cubic strontium osmium hydride Sr2OsH6 (space group Fm-3m, no. 225), Mg atom occupying a Sr lattice site (MgSr), site fraction 1/8; HSE06 hybrid DFT; calculated widest gap near the Fermi level: 3.730 eV; calculated gap between filled and empty levels: 3.730 eV
Na3Mn2SbO6 (space group C2/m), Zn substituting for Mn, 1 in 6; HSEsol; calculated widest gap near the Fermi level: 2.573 eV; calculated gap between filled and empty levels: 2.573 eV; net spin moment of the cell: 5 μB; largest spin moment on one atom: 4.431 μB